Simulation summary

bixbyite diindium trioxide (Ia-3), V_In-Ti_In, charge -1, spin 1/2, on the In site with 6 O at a mean 2.18 Å and the In site with 6 O at a mean 2.19 Å, about C1 symmetry, nucleus: O with 3 In at 2.20 to 2.27 Å, with the most spin by r2SCAN on HSE06 geometries (remark: this charge is never the stable one) → ¹⁷O quadrupole coupling constant -11.9 MHz, spin density integrated over the atom's Voronoi cell 0.759 electrons
hexagonal wurtzite GaN having Mg on 18.8% of its cation sites and compensating vacancies on 6.25% of its N sites, unstressed single-domain crystal, disorder represented by a single Ga39Mg9N45 quasirandom cell by HSE06 hybrid DFT (remark: not checked against measurements) → piezoelectric tensor component e33 0.90 C/m², piezoelectric tensor component e31 -0.39 C/m², piezoelectric tensor component e15 -0.30 C/m², effective piezoelectric stress coefficient e31,f of a clamped film -0.65 C/m²
the gas-phase dissociative electron attachment e⁻ + SiCl2(NCO) → SiCl2 + NCO⁻ by PBE0-D3(BJ)//ωB97X-D3(BJ) (remark: not checked against measurements) → thermodynamic threshold energy at 0 K -0.11 eV
V_O–S complex near the a-HfO2/a-In2O3 interface, a-HfO2 side of interface 1, d = 2.0 Å by TASK (remark: one site in one model; a metastable level in HSE06; the same calculation in HSE06 missed its lab check) → (+1/0) charge transition level above the a-In2O3 VBM 1.36 eV
La-doped polar orthorhombic ZrO2 (Pca2₁) with La on 6.25% of cation sites and charge-compensating vacancies on 1.56% of O sites, (111) film with εxx = εyy = -2% in the film plane, one quasirandom Zr30La2O63 supercell, monodomain, index 1 for the long axis, index 3 for the polarization direction relative to fluorite by r2SCAN meta-GGA (remark: not checked against measurements) → substrate-clamped piezoelectric constant d33,f in the out-of-plane direction -6.74 pm/V
beta-Si3N4 (P63/m), Ti on Si's site next to interstitial H, charge -1, Cs symmetry, atom: the defect's H, with 1 Ti, 2 Si and 3 N as neighbours by r2SCAN meta-GGA → ωE (stiffest axis, all other atoms clamped) 1696 cm^-1, middle principal Einstein frequency of the atom with the rest of the lattice held fixed 1616 cm^-1, Einstein wavenumber along the softest principal axis (all other atoms fixed) 1351 cm^-1
dissociative electron attachment to gas-phase YCl3(CO) yielding Cl⁻ and YCl2(CO) by PBE0-D3(BJ)//ωB97X-D3(BJ) (remark: not checked against measurements) → thermodynamic threshold energy at 0 K 1.33 eV
amorphous HfO2 surface bearing 6.7 OH groups per nm², reaction [C5H7O2]* + HfCp(NMe2)3 → NMe2* + [C5H7O2]Hf(C5H5)(NMe2)2* (HfCp(NMe2)3 = (cyclopentadienyl)tris(dimethylamido)hafnium) at a full inhibitor layer of acetylacetone (enol) (bound by Hacac + OH* → C5H7O2* + H2O; 3.3 per nm²), less one molecule per cell,, lateral cell area: 1.19 nm² by HSE06-D3(BJ)//r2SCAN+rVV10 (remark: not checked against measurements; a higher saddle may lie on the way; from a constrained structure, not a true saddle; one patch of a glass that a learned potential made) → transition-state level, with the zero of energy at the separated reactants 1.94 eV, ΔE‡ (from the adsorbed state) 2.74 eV
amorphous SiO2 surface bearing 4.1 OH groups per nm², reaction [C2H3O2]* + Mo(NtBu)2(NMe2)2 → NMe2* + [C2H3O2]Mo(NtBu)2(NMe2) (Mo(NtBu)2(NMe2)2 = bis(tert-butylimido)bis(dimethylamido)molybdenum) at a full inhibitor layer of acetic acid (bound by AcOH + OH* → C2H3O2* + H2O; 3.4 per nm²), lateral cell area: 1.45 nm² by HSE06-D3(BJ)//r2SCAN+rVV10 (remark: not checked against measurements; from a constrained structure, not a true saddle; one patch of a glass that a learned potential made; the slab has a lower form) → transition-state level, with the zero of energy at the separated reactants 0.52 eV, ΔE‡ (from the adsorbed state) 1.45 eV
orthorhombic antipolar HfO2 (space group No. 61, Pbca) containing ytterbium on 6.25% of its cation sites and charge-balancing oxygen vacancies on 1.56% of its O sites, unstressed, disorder represented by a single Hf30Yb2O63 quasirandom cell by r2SCAN+rVV10 → effective coordination number of ytterbium 6.4, mean bond length around Yb 2.225 Å, effective coordination number of hafnium 6.8, mean bond length around Hf 2.131 Å, effective coordination number of oxygen 3.4, mean bond length around O 2.134 Å
Cu substituting for Si at the Σ5 (001) twist grain boundary in diamond-cubic Si, substituting for Si 1.9 Å from the boundary plane, charge 0, one solute atom per 1.48 nm² by r2SCAN meta-GGA (remark: not checked against measurements) → solute segregation energy, referenced to a substitutional site in bulk Si (negative values favour segregation) -1.09 eV
YNi4Si (Cmmm), r2SCAN structure, axes c < a < b by HSE06 hybrid DFT → average Fermi velocity 6.05 ×10⁵ m/s
elemental ruthenium (P6_3/mmc), free-standing 1.76 nm thick (11-20) film, 13-monolayer film, J ∥ [0001], 300 K by RPBE on rescaled r2SCAN geometries (remark: not checked against measurements; functionals differ widely on its moments) → width-normalised Sharvin conductance GSh/W 24.4 G₀/nm, ballistic conductance per unit area 1.06 ×10¹⁵ S/m², ratio of ballistic conductance per cross-sectional area to that of the bulk 0.644, conductivity normalised by its bulk value at the same constant τ 0.398, majority-spin fraction of the ballistic conductance 50 %
nickel monoaluminide (Pm-3m), vacancy-mediated migration of Na, substitutional on the Al site, paired with V_Al by RPBE on r2SCAN geometries (remark: not checked against measurements; an upper bound; activation energies built on it missed their lab check) → 3D migration barrier 1.87 eV, highest transition-state energy among the impurity hops, referenced to the ground-state impurity–vacancy complex 0.92 eV
adsorbed Ni(CO)4 on NiSi(111) (mixed Ni/Si termination, H precoverage 2.6 nm⁻²), simulation cell of 1.16 nm² in the surface plane by RPBE//rev-vdW-DF2 (remark: the same calculation in rev-vdW-DF2 missed its lab check on clean surfaces; an adsorbed state may be short-lived) → energy of adsorption (negative = exothermic) 0.52 eV, adsorption energy relative to that on the clean surface (positive = destabilized) 0.02 eV
dissociative ionization of gaseous Zr(NH2)3 by electron impact to give Zr(NH2)2 + NH2⁺ + 2 e⁻ by PBE0-D3(BJ)//ωB97X-D3(BJ) (remark: not checked against measurements; a ground state's spin is unsure) → thermodynamic threshold energy at 0 K 15.54 eV
surface reaction Al(C2H5)2I_ads → Al(C2H5)I_ads + C2H5_ads at the Al-terminated (001) surface of θ-CuAl2 by RPBE//rev-vdW-DF2 (remark: this method puts whole depositions too far uphill) → ΔE_rxn (species adsorbed separately) -0.28 eV
gaseous BH2(SiMe3), name: (trimethylsilyl)borane by binary-encounter-Bethe (BEB) theory on Hartree-Fock orbitals with an ωB97M-V threshold (remark: not checked against measurements) → Maxwellian-averaged ionization rate coefficient at an electron temperature of 2 eV 3e-16 m³/s, Maxwellian-averaged ionization rate coefficient at an electron temperature of 3 eV 2.7e-15 m³/s, Maxwellian-averaged ionization rate coefficient at an electron temperature of 5 eV 1.9e-14 m³/s, Maxwellian-averaged ionization rate coefficient at an electron temperature of 10 eV 1e-13 m³/s
coherently strained Cu film on bare cubic TaN(100), film thickness 1 ML by r2SCAN+rVV10 (remark: depends on the slab's thickness, as the crystal is unstable; includes a change of the substrate itself; a soft, vacancy-free slab, unlike the real crystal; the slab's layers can slide, which moves energies by 0.2 eV) → work function 4.69 eV, minimum interatomic distance between the first monolayer and substrate N 2.22 Å, mean Bader charge per first-layer atom -0.12 e, unsigned Hirshfeld spin moment per atom in the outermost layer 0.00 Bohr magnetons, d-band center of the top layer relative to the Fermi level -2.29 eV
interstitial O at a high-Σ asymmetric grain boundary in bcc Mo (Σ75, (3 -4 0)/(2 -11 10), 52.2°), ML-potential energy ranking 135 of 142 (1 = lowest energy), solute loading 0.67 atoms per nm² by r2SCAN meta-GGA (remark: not checked against measurements) → segregation energy, E_seg = E(segregated) − E(most stable site in bulk Mo) -0.05 eV
an extra Sc atom in hydrogenated amorphous silicon carbonitride (SiCN:H) with 39% H, mean over cells' lowest sites by DD-PBE0 on r2SCAN geometries (remark: not checked against measurements; the glass is a bond-switching model) → (3+/+) transition level above the valence band 1.24 eV, (+/0) donor level above the valence band 3.84 eV
the aqueous reaction SiF3(GeH3) + H2O2 → SiF3(OGeH3) + H2O, undissociated molecules at 1 mol/L in pure water, no explicit solvent by DLPNO-CCSD(T)/CBS//B3LYP-D4 plus ωB97M-V/SMD solvation (remark: checked against only a few measurements) → ΔG_rxn at 25 °C -478.6 kJ mol⁻¹
free-standing ML β-ZrNCl containing one Re_Zr point defect by r2SCAN+rVV10 (remark: depends on the cell's size; not checked against measurements) → formation energy when neutral (from hcp Re and hcp Zr) 7.22 eV
P21/c monoclinic phase of HfO2 with Y dopants at 6.25% of cation sites and charge-neutralizing O vacancies at 1.56% of sites, Hf30Y2O63 SQS supercell, one configuration, matched to the polar phase's (111) plane at +2% biaxial strain, own lowest-energy orientation by r2SCAN+rVV10 (remark: not checked against measurements) → min(apc, bpc, cpc) 4.957 Å, intermediate pseudocubic lattice parameter 5.115 Å, longest pseudocubic lattice constant 5.311 Å
single water molecule incorporated molecularly or as two hydroxyl groups in amorphous indium gallium zinc oxide (In:Ga:Zn = 10:1:1), at a site beside a void where it rests at charge 0 as two hydroxyls, with O bonded to Zn at 2.11 Å, In at 2.16 Å, In at 2.26 Å, and O bonded to Zn at 2.10 Å, In at 2.14 Å, In at 2.39 Å by HSE06 (relaxed in HSE06) (remark: a learned potential made the glass; not checked against measurements, and a related check on crystals missed; one site in one model; includes a lasting rearrangement of the glass) → energy of the dissociated state (two OH groups) relative to the molecular state -0.97 eV
underdense amorphous InGaZnO4 of density 4.75 g/cm³, O atom (bonded to 2 Ga and 1 Zn; 3.84 Å from the defect) at an O vacancy holding one H (charge +1; as H on metal; the missing O was bonded to 1 In, 1 Ga and 1 Zn; nearest metals Zn at 1.8 Å, Ga at 2.2 Å, In at 2.2 Å, Ga at 3.2 Å and Zn at 3.7 Å) by HSE06 on r2SCAN geometries (remark: such values missed their lab check; a learned potential made the glass) → ¹⁷O NMR quadrupolar coupling parameter C_Q 5.41 MHz
gaseous GeH3Br, name: bromogermane by B2GP-PLYP-D3(BJ)//ωB97X-D3(BJ) (remark: not checked against measurements) → adiabatic ionization potential 10.19 eV, adiabatic electron affinity EA_ad 0.32 eV, anion vertical detachment energy 2.14 eV
cobalt monoaluminide (Pm-3m), O trapped at a vacancy of Al, O surrounded by 1 Co and 4 Al, one Co atom transferred from the Co to the Al sublattice by RPBE on rescaled r2SCAN geometries (remark: not checked against measurements; run without spin, though r2SCAN would give the crystal moments; run without spin, though it lies lower with spin) → binding energy of interstitial oxygen to the vacancy excluding ZPE (positive for attraction) 1.80 eV, Eb(O–vacancy) for interstitial O (positive = bound, incl. r²SCAN ZPE) 1.80 eV
gas-phase dissociative electron attachment e⁻ + MgH(OMe) → Mg(OMe)⁻ + H by PBE0-D3(BJ)//ωB97X-D3(BJ) (remark: not checked against measurements) → thermodynamic threshold energy at 0 K 1.61 eV
wurtzite Al0.67Sc0.33N(0001) film sandwiched between Si-terminated CoSi2(111) electrodes under short-circuit conditions, 8 cation planes thick, ordered alloy with zigzag chains of the rarer cation, fluorite-type CoSi2 strained to fit the film, abrupt single-domain model, polarized from bottom to top, with one N moved from the film's outermost layer into the electrode at the top interface, one per 83 Å², neutral cell by LDA on r2SCAN+rVV10 geometries (remark: not checked against measurements; an electrode reconstructed) → energy cost of moving the N atom from the film into the electrode 4.17 eV
aluminium nitride, vanadium at the Al position, neutral charge state, spin moment 2 μB, defect density 1×10²⁰ cm⁻³, orientationally averaged by HSE06 (partly with r2SCAN force constants) + T-matrix and Boltzmann transport (remark: the same calculation in r2SCAN missed its lab check; leaves out scattering by the defect's spin or reorientation) → phonon thermal conductivity at room temperature with mean free paths limited to 20 nm by boundary scattering 31.2 W m⁻¹ K⁻¹, phonon thermal conductivity at room temperature with mean free paths limited to 100 nm by boundary scattering 68.8 W m⁻¹ K⁻¹, phonon thermal conductivity at room temperature with mean free paths limited to 1000 nm by boundary scattering 121 W m⁻¹ K⁻¹
hydroxylated monoclinic ZrO2(-111) with 4.5 bridging OH nm⁻², reaction O-H* + Hf(NMe2)4 → O-Hf(NMe2)3* + HNMe2 (Hf(NMe2)4 = tetrakis(dimethylamido)hafnium) at a full inhibitor layer of trimethoxy(propyl)silane (bound by Si(nPr)(OMe)3 + H* → SiC5H13O2* + CH4O; 2.3 per nm²), less one molecule per cell,, lateral cell area: 1.33 nm² by ωB97M-V//r2SCAN+rVV10 (remark: not checked against measurements) → transition-state level, with the zero of energy at the separated reactants -2.47 eV, ΔE‡ (from the adsorbed state) 0.35 eV, inhibitor-induced shift in transition-state energy (inhibited minus uninhibited surface, each at its best site) 0.17 eV, final-state energy with products adsorbed, relative to reactants at infinite separation -3.35 eV, ΔE, separated reactants → separated products -3.29 eV